First-principles data

| crystal | space group | system | functional | remark | common logarithm of the vacancy content per matrix atom that puts half of the He in He–vacancy complexes at 100 °C | common logarithm of the vacancy content per matrix atom that puts half of the He in He–vacancy complexes at 400 °C | common logarithm of the vacancy content per matrix atom that puts half of the He in He–vacancy complexes at 800 °C |
|---|---|---|---|---|---|---|---|
| Ti₅Si₃ | P6₃/mcm, #193 | bound He–vacancy pair, with the vacancy on the Si site, | r²SCAN | not checked against measurements | -14.0 | -8.2 | -5.5 |